First-principles data

amorphous SiO2 with 4.1 OH per nm², C atom (in a molecule with no bond to the surface; bonded to 3 H and Si; one of 3 alike) of intact adsorbed SiMe3(NEt2), coverage 0.69 per nm²
functional: PBEsol ΔSCF on r²SCAN+rVV10 geometries
remark: its lab check passed, but had no case like this; one small patch, and a learned potential made the glass; the surface is metastable, as it has a lower form; at best metastable, as a reacted form is lower
C 1s binding energy (referenced to the vacuum level of the adsorbate-free surface, calibrated to one measured line): 289.57 eV